r2SCAN gives LiAcPd2Ge (I-4m2) a nearest neighbours (Li–Pd) of 2.54 Å, a nearest neighbours (Pd–Ge) of 2.54 Å and a nearest neighbours (Ac–Pd) of 3.33 Å.